formula  space group  theory  E_f [eV per atom]
CdScRhPt  F-43m, cubic  WC  -0.74